[r2SCAN] Sc3GeS2 (No. 71): shear modulus = 66 GPa, elastic modulus = 160 GPa
[r2SCAN] Mn3Nb6O11 (P-3m1): volume per atom = 12 Å³/atom
[AFQMC on cohesion (with the RPA's size correction)] Ba2Rb2O3 (No. 12): cohesive energy from auxiliary-field quantum Monte Carlo = 3.95 eV atom⁻¹, correlation fraction of the cohesive energy (E_coh^corr/E_coh) = 46.2 %
[r2SCAN] Nb2ScO6 (No. 136): formation energy per atom = -3.1 eV atom⁻¹
[the RPA on a second structure type (on r2SCAN's orbitals)] rock-salt TiC (Fm-3m), type: zinc blende: RPA total energy of the zinc blende (B3) polymorph relative to this phase = 719 meV per atom
[r2SCAN] Rh3LaB2 (No. 191): net magnetic moment μ = 0.0 μB per atom
[r2SCAN] Ti5Ge3 (No. 193): ρ_calc = 5.92 g/cm³, signed distance to the hull of all other phases (positive above) = -44 meV per atom, cohesion energy = 5.13 eV atom⁻¹, DOS at E_F = 0.55 per eV per atom
[r2SCAN] zinc-blende BeSe (F-43m), (110) surface: surface energy σ = 0.6 J/m²
[r2SCAN] Ni4CaP3 (No. 123): calculated energy band gap = 0.0 eV
[r2SCAN] CoScGe3 (No. 65), (110) surface plane, no spin: electron work function = 4.7 eV
[r2SCAN+U] Ti3GeO8 (C222), (101) surface: valence band maximum below the vacuum level = 7.4 eV
[HSE06] AlFeO3 (No. 161): calculated energy band gap = 3.9 eV
[derived from diffusion Monte Carlo on cohesion (with LDA's fixed nodes) and from the RPA on formation and cohesion (on r2SCAN's orbitals)] Na2CN2 (No. 12): cohesive-energy deficit in the random-phase approximation (RPA) = 0.18 eV atom⁻¹
[r2SCAN] Sc2Se2S (No. 12): net magnetic moment μ = 0.0 μB per atom
[r2SCAN] CaSi7P10 (No. 1): formation energy per atom = -0.3 eV atom⁻¹
[r2SCAN] Be15Co8Hf6 (No. 160): volume per atom = 11 Å³/atom
[r2SCAN+U+rVV10] TiCaF5 (No. 15): formation energy per atom = -3.9 eV atom⁻¹
[r2SCAN] AlVMn2 (No. 225), (331) surface plane: surface energy σ = 2.1 J/m²
[r2SCAN] SrLiAs (No. 62): shear modulus = 29 GPa, elastic modulus = 71 GPa
[diffusion Monte Carlo on cohesion (with LDA's fixed nodes)] Ba3P14 (P21/c): E_coh (DMC) = 3.65 eV atom⁻¹
[r2SCAN] Nb3Si2 (P4/mbm): shear modulus = 121 GPa, elastic modulus = 303 GPa
[HSE06] CaB2C6 (No. 38): calculated lowest direct bandgap = 0.94 eV
[r2SCAN] MoNi4As2 (P42/mnm): formation energy per atom = -0.1 eV atom⁻¹
[r2SCAN+U] VCa2O3 (No. 12): net magnetic moment μ = 0.0 μB per atom
[r2SCAN+U] CoO2 (C2/m) (remark: not an altermagnet): degree of spin polarisation of a current flowing in the best direction = 0.00 %, maximum altermagnetic splitting ΔE_max = 0.00 eV, average altermagnetic spin splitting = 0.000 eV
[r2SCAN] orthorhombic NiGdO3, (121) surface plane: electron work function = 5.9 eV
[DD-RSH-CAM] ErKSe2 (No. 166) (remark: 4f levels left out): calculated energy band gap = 3.3 eV
[r2SCAN+U] VCs2F5 (No. 123): ρ_calc = 3.91 g/cm³, signed distance to the hull of all other phases (positive above) = -27 meV per atom
[r2SCAN+U] Mn2CuO6 (No. 162): formation energy per atom = -1.3 eV atom⁻¹
[r2SCAN] L12 MnPt3 (Pm-3m): net magnetic moment μ = 1.1 μB per atom; vs experiment: saturation moment per atom = 1.03 μB (Cu3Au type, 77 K)
[r2SCAN] Ba2Cs2O3 (No. 166), (0001) surface plane: valence band maximum below the vacuum level = 1.4 eV
[the RPA on the volume (on r2SCAN's orbitals)] K2TiO6H6 (No. 148): V_RPA = 10.06 Å³/atom